Simulation summary

Calculations on tetragonal Zn2SSe [P4/nmm] with DFT-r2SCAN yield an atomic volume of 17.6 A^3/atom.
Calculations on rhombohedral AuLi4 [R-3m] with DFT-PBE (remark: without LO-TO splitting) yield a maximum zone-center phonon frequency (no LO-TO splitting) of 351 cm⁻¹.
Calculations on InBN2 [Pmmn] with rev-vdW-DF2 yield an average electron effective mass of 0.24 m_e.
With PET-OMAD-S (machine-learned potential), we obtain for monoclinic TaNbSb2 [Cm] (remark: without LO-TO splitting) a maximum zone-center phonon frequency (no LO-TO splitting) of 245 cm⁻¹.